Relaxed structures from a DFT study of the reaction Cu* + MoF6(g) → [1 Mo in Cu's place, with 5 F adsorbed]* + CuF(g) at a top Cu atom (originally bonded to 1 O) on bare Cu2O(111)

They can include metastable forms and reference structures, such as a clean host or a free molecule. Learned potentials proposed many of the starting structures, and made any amorphous part.

A slab (Cu63F5MoO32, net moment 2 μB), relaxed in r2SCAN+rVV10 with the first 48 atoms held:
101
Lattice="11.9648 0 0 -5.9824 10.3618 0 0 0 27.5" pbc="T T F"
O 3.5 1.739 6
O 9.482 1.739 6
O 0.509 6.92 6
O 6.491 6.92 6
Cu -1.04 2.603 6.627
Cu 4.942 2.603 6.627
Cu -4.031 7.784 6.627
Cu 1.951 7.784 6.627
Cu 3.378 0.077 6.687
Cu 9.361 0.077 6.687
Cu 2.124 2.662 6.716
Cu 8.107 2.662 6.716
Cu 0.387 5.258 6.687
Cu 6.369 5.258 6.687
Cu -0.867 7.843 6.716
Cu 5.116 7.843 6.716
O 0.505 3.472 7.111
O 6.487 3.472 7.111
O -2.486 8.653 7.111
O 3.496 8.653 7.111
Cu -2.011 4.684 7.224
Cu 3.971 4.684 7.224
Cu -5.002 9.865 7.224
Cu 0.98 9.865 7.224
O -0.15 0.395 8.472
O 5.833 0.395 8.472
O -3.141 5.576 8.472
O 2.841 5.576 8.472
Cu 0.05 3.676 8.914
Cu 6.032 3.676 8.914
Cu -2.941 8.857 8.914
Cu 3.041 8.857 8.914
Cu 1.334 1.229 9.211
Cu 4.325 1.218 9.158
Cu 7.316 1.229 9.211
Cu 10.307 1.218 9.158
Cu -1.658 6.41 9.211
Cu 1.334 6.399 9.158
Cu 4.325 6.41 9.211
Cu 7.316 6.399 9.158
Cu 2.772 3.872 9.252
Cu 8.754 3.872 9.252
Cu -0.219 9.053 9.252
Cu 5.763 9.053 9.252
O 2.842 2.11 9.836
O 8.824 2.11 9.836
O -0.149 7.291 9.836
O 5.833 7.291 9.836
O 5.627 3.994 10.698
O 2.674 8.938 10.727
O -3.254 8.996 10.739
O -0.131 3.807 10.756
Cu -3.158 7.235 11.327
Cu -1.784 9.964 11.333
Cu -0.186 2.077 11.437
Cu 5.665 2.274 11.371
Cu 7.213 4.703 11.37
Cu 4.171 9.805 11.408
Cu -4.735 9.889 11.407
Cu 1.233 9.909 11.368
Cu -1.626 4.636 11.472
Cu 1.313 4.695 11.531
Cu 4.115 4.767 11.488
Cu 2.699 7.231 11.493
Cu 2.827 1.992 11.688
Cu 8.781 2.257 11.663
Cu -0.444 7.205 11.658
Cu 5.591 7.285 11.675
O 5.73 0.511 11.903
O 11.658 0.317 12.044
O 8.791 5.479 11.99
O 2.692 5.594 12.293
O 8.748 2.364 13.494
Cu 1.559 2.787 13.463
Cu 7.959 6.267 13.496
O -0.722 7.193 13.487
O 5.363 7.346 13.53
Cu 5.327 0.094 13.645
Cu 2.689 0.616 13.582
Cu 4.038 2.711 13.552
Cu -1.474 3.026 13.635
Cu 8.521 0.547 13.675
Cu 7.087 3.148 13.701
Cu -0.292 5.421 13.733
Cu 0.796 8.246 13.701
Cu 3.791 8.276 13.653
Cu -0.094 0.746 13.825
Cu 5.529 5.514 13.751
Cu -2.261 8.196 13.94
Cu 6.858 8.341 13.888
O 2.293 9.177 14.048
O 5.456 3.76 14.129
O -3.673 9.299 14.286
O 0.135 3.741 14.41
F -0.996 9.561 15.163
F -0.098 1.336 15.558
F 1.97 2.874 16.156
F -1.702 3.383 16.2
Mo 0.178 3.368 16.364
O 0.402 4.931 16.89
F 0.016 2.447 17.945

A slab (Cu63F5MoO32), relaxed in r2SCAN+rVV10 with the first 48 atoms held:
101
Lattice="11.9648 0 0 -5.9824 10.3618 0 0 0 27.5" pbc="T T F"
O 3.5 1.739 6
O 9.482 1.739 6
O 0.509 6.92 6
O 6.491 6.92 6
Cu -1.04 2.603 6.627
Cu 4.942 2.603 6.627
Cu -4.031 7.784 6.627
Cu 1.951 7.784 6.627
Cu 3.378 0.077 6.687
Cu 9.361 0.077 6.687
Cu 2.124 2.662 6.716
Cu 8.107 2.662 6.716
Cu 0.387 5.258 6.687
Cu 6.369 5.258 6.687
Cu -0.867 7.843 6.716
Cu 5.116 7.843 6.716
O 0.505 3.472 7.111
O 6.487 3.472 7.111
O -2.486 8.653 7.111
O 3.496 8.653 7.111
Cu -2.011 4.684 7.224
Cu 3.971 4.684 7.224
Cu -5.002 9.865 7.224
Cu 0.98 9.865 7.224
O -0.15 0.395 8.472
O 5.833 0.395 8.472
O -3.141 5.576 8.472
O 2.841 5.576 8.472
Cu 0.05 3.676 8.914
Cu 6.032 3.676 8.914
Cu -2.941 8.857 8.914
Cu 3.041 8.857 8.914
Cu 1.334 1.229 9.211
Cu 4.325 1.218 9.158
Cu 7.316 1.229 9.211
Cu 10.307 1.218 9.158
Cu -1.658 6.41 9.211
Cu 1.334 6.399 9.158
Cu 4.325 6.41 9.211
Cu 7.316 6.399 9.158
Cu 2.772 3.872 9.252
Cu 8.754 3.872 9.252
Cu -0.219 9.053 9.252
Cu 5.763 9.053 9.252
O 2.842 2.11 9.836
O 8.824 2.11 9.836
O -0.149 7.291 9.836
O 5.833 7.291 9.836
O -0.166 3.845 10.742
O 5.612 3.939 10.708
O 2.761 8.953 10.735
O -3.294 9.064 10.724
Cu 7.194 4.707 11.313
Cu -3.204 7.3 11.302
Cu -1.772 9.933 11.346
Cu -0.233 2.122 11.438
Cu 5.689 2.207 11.364
Cu -1.657 4.702 11.443
Cu 1.297 9.873 11.363
Cu 4.22 9.861 11.445
Cu -4.758 9.963 11.433
Cu 1.289 4.749 11.475
Cu 4.096 4.73 11.478
Cu 2.725 7.244 11.481
Cu 2.899 1.936 11.698
Cu 8.731 2.323 11.655
Cu -0.455 7.249 11.66
Cu 5.558 7.384 11.672
O 5.778 0.429 11.884
O 8.742 5.543 11.927
O 11.66 0.398 12.14
O 2.689 5.603 12.257
Cu 1.588 2.918 13.346
Cu 7.769 6.225 13.411
O 8.631 2.519 13.479
Cu 4.033 2.891 13.521
O -0.77 7.31 13.486
O 5.226 7.522 13.511
Cu 5.295 0.517 13.65
Cu -1.59 3.147 13.595
Cu 8.38 0.72 13.726
Cu 2.74 0.751 13.735
Cu 7.005 3.351 13.733
Cu -0.321 5.541 13.741
Cu 0.676 8.416 13.731
Cu 3.669 8.45 13.713
Cu 5.386 5.708 13.786
Cu -2.351 8.245 13.753
Cu 6.8 8.406 13.848
Cu 0.081 0.849 13.905
O 2.161 9.351 14.078
O 0.075 3.794 14.201
O 5.385 3.972 14.183
O -3.704 9.341 14.221
F 4.482 0.659 15.224
O 0.147 1.622 15.557
F 2.089 3.369 16.121
Mo 0.227 3.268 16.173
F -1.653 3.464 16.227
F 0.268 5.173 16.269
F 0.205 3.025 17.989

A slab (Cu63F5MoO32), relaxed in r2SCAN+rVV10 with the first 48 atoms held:
101
Lattice="11.9648 0 0 -5.9824 10.3618 0 0 0 27.5" pbc="T T F"
O 3.5 1.739 6
O 9.482 1.739 6
O 0.509 6.92 6
O 6.491 6.92 6
Cu -1.04 2.603 6.627
Cu 4.942 2.603 6.627
Cu -4.031 7.784 6.627
Cu 1.951 7.784 6.627
Cu 3.378 0.077 6.687
Cu 9.361 0.077 6.687
Cu 2.124 2.662 6.716
Cu 8.107 2.662 6.716
Cu 0.387 5.258 6.687
Cu 6.369 5.258 6.687
Cu -0.867 7.843 6.716
Cu 5.116 7.843 6.716
O 0.505 3.472 7.111
O 6.487 3.472 7.111
O -2.486 8.653 7.111
O 3.496 8.653 7.111
Cu -2.011 4.684 7.224
Cu 3.971 4.684 7.224
Cu -5.002 9.865 7.224
Cu 0.98 9.865 7.224
O -0.15 0.395 8.472
O 5.833 0.395 8.472
O -3.141 5.576 8.472
O 2.841 5.576 8.472
Cu 0.05 3.676 8.914
Cu 6.032 3.676 8.914
Cu -2.941 8.857 8.914
Cu 3.041 8.857 8.914
Cu 1.334 1.229 9.211
Cu 4.325 1.218 9.158
Cu 7.316 1.229 9.211
Cu 10.307 1.218 9.158
Cu -1.658 6.41 9.211
Cu 1.334 6.399 9.158
Cu 4.325 6.41 9.211
Cu 7.316 6.399 9.158
Cu 2.772 3.872 9.252
Cu 8.754 3.872 9.252
Cu -0.219 9.053 9.252
Cu 5.763 9.053 9.252
O 2.842 2.11 9.836
O 8.824 2.11 9.836
O -0.149 7.291 9.836
O 5.833 7.291 9.836
O -0.165 3.836 10.744
O 5.608 3.949 10.705
O 2.754 8.959 10.734
O -3.293 9.063 10.724
Cu 7.195 4.703 11.32
Cu -3.205 7.298 11.302
Cu -1.773 9.937 11.342
Cu -0.229 2.113 11.442
Cu 5.679 2.217 11.363
Cu -1.659 4.697 11.438
Cu 1.289 9.884 11.351
Cu -4.76 9.957 11.435
Cu 1.285 4.748 11.478
Cu 4.092 4.739 11.478
Cu 2.722 7.254 11.489
Cu 4.216 9.857 11.451
Cu 2.883 1.939 11.699
Cu 8.727 2.317 11.655
Cu -0.457 7.255 11.659
Cu 5.558 7.37 11.674
O 5.773 0.439 11.882
O 8.745 5.539 11.931
O 11.659 0.388 12.146
O 2.681 5.61 12.257
Cu 1.586 2.916 13.36
Cu 7.773 6.223 13.411
O 8.631 2.501 13.479
Cu 4.032 2.889 13.52
O -0.767 7.309 13.485
O 5.227 7.506 13.513
Cu -1.595 3.142 13.588
Cu 5.304 0.509 13.652
Cu 8.382 0.701 13.723
Cu 7.003 3.332 13.727
Cu -0.323 5.538 13.737
Cu -2.345 8.25 13.75
Cu 0.686 8.406 13.734
Cu 3.663 8.429 13.698
Cu 2.76 0.768 13.755
Cu 5.392 5.693 13.789
Cu 6.796 8.403 13.835
Cu 0.084 0.838 13.912
O 2.169 9.335 14.104
O 0.066 3.791 14.201
O 5.389 3.957 14.19
O -3.709 9.348 14.181
F 4.491 0.604 15.231
O 0.134 1.622 15.561
F 2.061 3.376 16.142
Mo 0.199 3.268 16.176
F -1.682 3.461 16.206
F 0.232 5.174 16.267
F 0.16 3.027 17.992

A slab (Cu63F5MoO32), relaxed in r2SCAN+rVV10 with the first 48 atoms held:
101
Lattice="11.9648 0 0 -5.9824 10.3618 0 0 0 27.5" pbc="T T F"
O 3.5 1.739 6
O 9.482 1.739 6
O 0.509 6.92 6
O 6.491 6.92 6
Cu -1.04 2.603 6.627
Cu 4.942 2.603 6.627
Cu -4.031 7.784 6.627
Cu 1.951 7.784 6.627
Cu 3.378 0.077 6.687
Cu 9.361 0.077 6.687
Cu 2.124 2.662 6.716
Cu 8.107 2.662 6.716
Cu 0.387 5.258 6.687
Cu 6.369 5.258 6.687
Cu -0.867 7.843 6.716
Cu 5.116 7.843 6.716
O 0.505 3.472 7.111
O 6.487 3.472 7.111
O -2.486 8.653 7.111
O 3.496 8.653 7.111
Cu -2.011 4.684 7.224
Cu 3.971 4.684 7.224
Cu -5.002 9.865 7.224
Cu 0.98 9.865 7.224
O -0.15 0.395 8.472
O 5.833 0.395 8.472
O -3.141 5.576 8.472
O 2.841 5.576 8.472
Cu 0.05 3.676 8.914
Cu 6.032 3.676 8.914
Cu -2.941 8.857 8.914
Cu 3.041 8.857 8.914
Cu 1.334 1.229 9.211
Cu 4.325 1.218 9.158
Cu 7.316 1.229 9.211
Cu 10.307 1.218 9.158
Cu -1.658 6.41 9.211
Cu 1.334 6.399 9.158
Cu 4.325 6.41 9.211
Cu 7.316 6.399 9.158
Cu 2.772 3.872 9.252
Cu 8.754 3.872 9.252
Cu -0.219 9.053 9.252
Cu 5.763 9.053 9.252
O 2.842 2.11 9.836
O 8.824 2.11 9.836
O -0.149 7.291 9.836
O 5.833 7.291 9.836
O 5.668 3.874 10.703
O -0.231 3.951 10.734
O -3.223 8.973 10.74
O 2.721 8.951 10.742
Cu 5.693 2.133 11.373
Cu -0.209 2.203 11.364
Cu 7.151 4.737 11.439
Cu 4.228 9.841 11.37
Cu -4.678 9.888 11.413
Cu -1.757 9.867 11.442
Cu 1.265 9.875 11.436
Cu -1.748 4.74 11.481
Cu 1.302 4.745 11.475
Cu 4.208 4.735 11.511
Cu 2.764 7.232 11.49
Cu -3.267 7.283 11.504
Cu 2.788 2.146 11.667
Cu 8.698 2.16 11.657
Cu 5.721 7.195 11.66
Cu -0.276 7.334 11.668
O -0.232 0.416 11.892
O 5.728 0.4 12.057
O 8.669 5.549 12.157
O 2.759 5.56 12.231
Cu 6.82 3.134 13.434
O 2.785 2.244 13.497
O 8.537 2.266 13.469
Cu 4.488 3.063 13.529
O 5.636 7.125 13.479
O -0.378 7.429 13.503
Cu 11.327 0.677 13.652
Cu 1.155 3.041 13.73
Cu 5.604 5.219 13.691
Cu -0.37 5.62 13.73
Cu 4.166 8.173 13.731
Cu 1.195 8.32 13.734
Cu 2.646 0.45 13.791
Cu 8.67 0.458 13.825
Cu 10.161 3.069 13.818
Cu 7.115 8.144 13.774
Cu -1.948 8.297 13.787
Cu 5.961 0.778 13.851
Cu 8.385 5.077 13.925
O 2.717 9.079 14.243
O -0.298 3.932 14.27
O -3.449 9.108 14.305
F 10.664 1.057 15.251
F 6.341 1.477 15.528
F 7.883 4.35 15.588
O 5.372 5.185 15.743
Mo 5.953 3.591 15.862
F 4.291 2.859 16.238
F 6.745 3.187 17.469

A slab (Cu63F5MoO32), relaxed in r2SCAN+rVV10 with the first 48 atoms held:
101
Lattice="11.9648 0 0 -5.9824 10.3618 0 0 0 27.5" pbc="T T F"
O 3.5 1.739 6
O 9.482 1.739 6
O 0.509 6.92 6
O 6.491 6.92 6
Cu -1.04 2.603 6.627
Cu 4.942 2.603 6.627
Cu -4.031 7.784 6.627
Cu 1.951 7.784 6.627
Cu 3.378 0.077 6.687
Cu 9.361 0.077 6.687
Cu 2.124 2.662 6.716
Cu 8.107 2.662 6.716
Cu 0.387 5.258 6.687
Cu 6.369 5.258 6.687
Cu -0.867 7.843 6.716
Cu 5.116 7.843 6.716
O 0.505 3.472 7.111
O 6.487 3.472 7.111
O -2.486 8.653 7.111
O 3.496 8.653 7.111
Cu -2.011 4.684 7.224
Cu 3.971 4.684 7.224
Cu -5.002 9.865 7.224
Cu 0.98 9.865 7.224
O -0.15 0.395 8.472
O 5.833 0.395 8.472
O -3.141 5.576 8.472
O 2.841 5.576 8.472
Cu 0.05 3.676 8.914
Cu 6.032 3.676 8.914
Cu -2.941 8.857 8.914
Cu 3.041 8.857 8.914
Cu 1.334 1.229 9.211
Cu 4.325 1.218 9.158
Cu 7.316 1.229 9.211
Cu 10.307 1.218 9.158
Cu -1.658 6.41 9.211
Cu 1.334 6.399 9.158
Cu 4.325 6.41 9.211
Cu 7.316 6.399 9.158
Cu 2.772 3.872 9.252
Cu 8.754 3.872 9.252
Cu -0.219 9.053 9.252
Cu 5.763 9.053 9.252
O 2.842 2.11 9.836
O 8.824 2.11 9.836
O -0.149 7.291 9.836
O 5.833 7.291 9.836
O -0.227 3.947 10.736
O 5.661 3.873 10.699
O -3.207 8.975 10.741
O 2.702 8.952 10.744
Cu 5.667 2.138 11.401
Cu -0.208 2.204 11.378
Cu 7.145 4.756 11.424
Cu 4.221 9.837 11.356
Cu -4.674 9.875 11.409
Cu -1.755 4.72 11.484
Cu 1.302 4.742 11.486
Cu 4.203 4.708 11.545
Cu 2.736 7.235 11.505
Cu -3.25 7.284 11.51
Cu -1.75 9.864 11.475
Cu 1.262 9.884 11.473
Cu 8.686 2.14 11.653
Cu 2.807 2.162 11.664
Cu 5.731 7.229 11.657
Cu -0.296 7.288 11.666
O -0.23 0.412 11.876
O 5.724 0.407 12.103
O 8.67 5.546 12.156
O 2.758 5.56 12.239
Cu 6.842 3.194 13.39
O 2.803 2.236 13.487
O 8.518 2.227 13.461
O 5.617 7.184 13.472
O -0.426 7.332 13.501
Cu 11.263 0.599 13.628
Cu 4.493 3.085 13.627
Cu 5.628 5.267 13.643
Cu 1.169 3.007 13.743
Cu 1.14 8.24 13.723
Cu 4.117 8.194 13.711
Cu 2.678 0.443 13.781
Cu 10.15 3.019 13.799
Cu -0.405 5.527 13.754
Cu -1.974 8.245 13.787
Cu 7.111 8.176 13.786
Cu 8.624 0.416 13.855
Cu 6.005 0.861 13.873
Cu 8.442 5.079 13.937
O -0.307 3.839 14.304
O 2.636 9.026 14.257
O -3.437 9.113 14.325
F 10.465 0.863 15.2
F 6.454 1.579 15.521
F 8.027 4.369 15.633
O 5.517 5.302 15.733
Mo 6.063 3.703 15.879
F 4.326 2.963 16.041
F 6.686 3.244 17.554
